First-principles data

With PET-OMat-S (machine-learned potential), we obtain for Rh5Ta3 (space group Cmmm, No. 65) ((010)-plane biaxial strain: -1.2%) a V/N of 15.3 Å³/atom.
With LDA, we obtain for AlFeSc2C (space group P4/mmm, No. 123) (at p = 12 GPa) a V/N of 13.3 Å³/atom.